DFT (r2SCAN) predicts that a neutral Ge vacancy in GeSi3 in R-3m (32-atom cell, Si-rich) has a ΔEf of 3.54 eV.

Tersoff (force field) gives ordered Si0.5Ge0.5 in Iba2 an enthalpy of mixing ΔH_mix with respect to pure Ia-3 silicon and Ia-3 germanium of 8.933 meV/atom.